Calculated properties

- hafnium titanate (HfTiO4) in No. 119, point defect v_Hf[0], 30-site supercell: DFT-PBEsol net spin magnetization integrated over the cell 4 Bohr magnetons, maximum local spin moment 0.818 Bohr magnetons
- Co1 Si2 Ti1 Zr1 in No. 119, point defect Co_Si[0], 25-atom supercell, referenced to the pure elements: SevenNet-0 (machine-learned potential) defect formation energy 0.70 eV
- CoNi3Ag4Cu8 in P3m1: PET-OMat-S (machine-learned potential) E_form 0.17 eV atom⁻¹
- Al1 N3 Sc2 in No. 11, point defect Zn_Al, 1 in every 4 substituted: DFT-HSE06 (remark: doubtful) net spin magnetization integrated over the cell 0.000 Bohr magnetons, maximum local spin moment 0.000 Bohr magnetons
- aluminum monoxycarbide (Al2CO) in No. 187, point defect v_C[0], 32-atom supercell, referenced to the pure elements: DFT-PBEsol (remark: doubtful) defect formation energy 4.18 eV
- Ge1 N8 Si3 Sn2 in No. 6: DFT-r2SCAN average volume per atom 12.6 A^3/atom
- (001)-oriented B20 cobalt monosilicide surface in No. 198, 13.3 Å thick layer: DFT-PBE work function 4.55 eV; vs experiment: CoSi (P213): work function 4.87 eV (polycrystal)
- Si4 Sn1 in No. 5: DFT-PBEsol computed E_g 0.43 eV